Computed values

We ran PBEsol on orthorhombic Li2BaAsP (Fmm2) and found that its ΘD (elastic) is 366.7 K.
We ran r2SCAN+rVV10 on a neutral vacant Se site (next to 2 Cd and 2 Hg) in orthorhombic ordered Cd0.75Hg0.25Se0.5Te0.5 (Amm2) (32-atom cell, from the pure elements) and found that its formation energy is 1.9 eV.
When a neutral S vacancy in antifluorite Li2S (Fm-3m) (48-atom cell) is calculated with HSE06@PBE, the computed width of the largest electronic gap close to EF is 2.319 eV and the computed energy gap between occupied and unoccupied states is 1.898 eV.
We ran PBEsol on rhombohedral barium nickel oxide BaNi4O8 (R-3m) and found that its DOS within ~0.4 eV of EF is 0.661 states/eV per atom, its spin polarization near the Fermi level is 54.48 % and its largest local spin magnetic moment μ_spin is 0.707 Bohr magnetons.
We ran PBEsol on monoclinic In5NP2Sb2 (Cm) and found that its mean atomic volume is 27 Å3/atom.
We ran HSE06 on Ir3Pt (I4/mmm) and found that its DOS within ~0.4 eV of EF is 0.794 states/eV per atom.
We ran HISS on V3Cr2Ru (P4/mmm) and found that its DOS within ~0.2 eV of EF is 0.515 states/eV per atom.
We ran HSE06 on a substitutional B impurity at the C site (next to 6 Zr) in trigonal ZrTaCSn (P-3m1) (1 in 8) (remark: doubtful) and found that its substitutional energy is 0.8 eV.
We ran SG4 on orthorhombic ordered Sr0.5Ca0.5Ag (Pmma) and found that its DOS within ~0.4 eV of EF is 0.564 states/eV per atom.
We ran AM05 on orthorhombic ordered Ba0.5Ca0.5MgPH (Imma) (remark: doubtful: it includes the strain energy of another functional's geometry) and found that its enthalpy of formation is -0.8 eV per atom.
We ran PET-OMAD-S (machine-learned potential) on a neutral S vacancy (site 1 of 3) in NbW3S3Se5 (P3m1) (36-atom cell, from the pure elements) (remark: doubtful: it includes the strain energy of another functional's geometry) and found that its formation energy is 3.7 eV.
We ran r2SCAN+D3(BJ)-ATM on the (11-20) surface plane of hexagonal niobium molybdenum ruthenium carbide NbMoRuC (P-6m2) (7.5 Å film) and found that its electron work function is 4.0 eV.
We ran AM05 on a neutral vacant Mo site (site 6 of 6) in orthorhombic intermetallic HfVMo14 (Cmmm) (32-atom cell, from the pure elements) (remark: doubtful: it includes the strain energy of another functional's geometry) and found that its formation energy is 3.6 eV.
When the (001) surface plane of SC16 gallium arsenide (Pa-3) (6.9 Å film) is calculated with WC, the EA is 3.9 eV. Experiment gives GaAs (F-43m) an electron affinity of 4.09 eV.
We ran LDA on monoclinic ordered WTe1.25S0.75 (Cm) (remark: doubtful) and found that its CBM effective mass is 0.53 m_e.
We ran r2SCAN+rVV10 on Mo2CoNi (I4/mmm) and found that its DOS within ~0.4 eV of EF is 0.703 states/eV per atom, its spin polarization near the Fermi level is 24.43 % and its largest local spin magnetic moment μ_spin is 1.318 Bohr magnetons.